[PBE0-D3(BJ) on r2SCAN+rVV10 geometries] HfO2 with an amorphous structure, reaction Hf-O + NH3 → Hf-NH2 + H-O of one molecule with one Hf-O bond, for one representative 2.04 Å Hf–O bond, attacked Hf coordinated by 6 O, leaving O by 3 Hf, at 103° and 140° to the breaking bond (remark: not checked against measurements; a learned potential made the glass; other bonds change too; the search is unsure in glasses with a metal; counted from a lower form of the glass): energy of the unreacted molecule adjacent to the bond vs. the isolated molecule and guest-free glass = 0.27 eV
[r2SCAN+rVV10] a-SiCN:H (21 at.% H, Si46N32C26H28), one HF molecule, bottleneck of a single cell, ring of 10 Si + 4 C + 6 N, center 2.23 Å from nearest unperturbed host atom, min. contact H–H 2.03 Å (remark: the glass is a bond-switching model; for the intact gas, which may also react with the glass): site-to-site jump distance across the barrier = 1.4 angstrom, largest shift in position of a glass atom from before to after the hop = 0.3 angstrom, single-hop migration barrier from the shallower site (coarser settings) = 0.01 eV, ΔE‡ for that one hop from the deeper to the shallower site (coarser settings) = 0.20 eV
[r2SCAN-D4//ωB97X-D3(BJ)] reactant complex of the gas-phase reaction Al(CH3CH(CH3)O)(CH3)2 + Si(OH)(CH3)(OSiH3)2 → Al(OSi(CH3)(OSiH3)2)(CH3CH(CH3)O)(CH3) + CH4, singlet; second reactant: a molecular model of a silanol beside a methyl; surface modeled: a low-k organosilicate (remark: not checked against measurements): ΔH(298 K) relative to separated reactants = -94.3 kJ mol⁻¹
[harmonic transition-state theory on RPBE//rev-vdW-DF2] dissociation step *C2H5 → *CH3 + *CH2 on the (111) facet of Ir: log10 of the forward rate coefficient in s⁻¹ at 200 °C = -3.0, log10 of the forward rate coefficient in s⁻¹ at 300 °C = -0.1, log10 of the forward rate coefficient in s⁻¹ at 400 °C = 1.9, 300 °C reverse rate constant per site at unit coverages, log10(k/s⁻¹) = 0.6
[DD-RSH-CAM] β-Si3N4, P_N center, 6h site, CN = 3 (Si), d_avg = 1.74 Å (remark: this charge state isn't settled): minimum P–Si interatomic distance in charge state +1 = 2.11 angstrom, off-center displacement of P (charge state +1) = 0.21 angstrom, minimum P–Si interatomic distance in charge state 0 = 2.09 angstrom, off-center displacement of P (charge state 0) = 0.74 angstrom, minimum P–Si interatomic distance in charge state -2 = 2.11 angstrom, off-center displacement of P (charge state -2) = 0.74 angstrom
[transition-state theory on r2SCAN+rVV10] bare Cu(111), reaction C2H5O* + H2O → EtOH + OH* at a full inhibitor layer of ethanol (bound by EtOH → C2H5O* + ½ H2; 4.7 per nm²), 1.48 nm² cell, gas at 10 Pa (remark: this method missed its lab check on layers' densities and losses): log10 kr (reverse reaction, kr in s⁻¹) at 250 °C = 11.5, −kB d ln k_des/d(1/T) of the gaseous product at 250 °C = 0.72 eV, log10 of the pre-exponential factor for product desorption in s⁻¹ at 250 °C = 17.1, lg(k_des/s⁻¹) for gaseous product desorption, T = 250 °C = 10.1, log10 of the probability of reaction per gas-surface collision at 250 °C = -3.4
[PBE0-D3(BJ)//ωB97X-D3(BJ)] gaseous CoFCl2, name: dichlorofluorocobalt (remark: not checked against measurements): vertical ionization energy = 11.51 eV, AIE (cation rearranges) = 10.95 eV, EA_v = 3.77 eV, adiabatic EA = 4.12 eV
[ωB97M-V without VV10//ωB97X-D3(BJ)] gaseous YCl3(SMe2), name: trichloro(dimethyl sulfide)yttrium (remark: not checked against measurements): mean static electronic polarisability = 18.6 Å^3